Simulation summary

With a collision-limit estimate on ωB97M(2)//PBE0-D3(BJ), we obtain for the gas-phase reaction WO2I2 → WO2I + I (remark: not checked against measurements) an upper bound on log10(k∞/s⁻¹) at 200 °C of -17.8, an upper bound on log10(k∞/s⁻¹) at 300 °C of -11.7 and an upper bound on log10(k∞/s⁻¹) at 400 °C of -7.4.

With a collision-limit estimate on ωB97M(2)//PBE0-D3(BJ), we obtain for the gas-phase reaction Co(CO)2(NO)(PMe3) → Co(CO)2(NO) + PMe3 (remark: not checked against measurements; the functionals disagree widely; far from the other functionals) an upper bound on log10(k∞/s⁻¹) at 200 °C of -13.7, an upper bound on log10(k∞/s⁻¹) at 300 °C of -7.9 and an upper bound on log10(k∞/s⁻¹) at 400 °C of -3.8.

Calculations on the gas-phase reaction GeCpCl3 → GeCl3 + Cp with a collision-limit estimate on r2SCAN-D4//PBE0-D3(BJ) (remark: not checked against measurements) yield an upper bound on log10(k∞/s⁻¹) at 200 °C of -5.1, an upper bound on log10(k∞/s⁻¹) at 300 °C of -0.8 and an upper bound on log10(k∞/s⁻¹) at 400 °C of 2.3.

With a collision-limit estimate on PBE0-D3(BJ), we obtain for the gas-phase reaction AlF(OH)2 → AlF(OH) + OH (remark: not checked against measurements) an upper bound on log10(k∞/s⁻¹) at 200 °C of -38.3, an upper bound on log10(k∞/s⁻¹) at 300 °C of -28.5 and an upper bound on log10(k∞/s⁻¹) at 400 °C of -21.6.